Task: estimate the DFT-PBEsol result for ZnMgCd₂As₂I₂ (Pm) ((2,2) superlattice).
Answer: mean distance from Zn to its nearest neighbour 2.338 Å and mean distance from Mg to its nearest neighbour 2.508 Å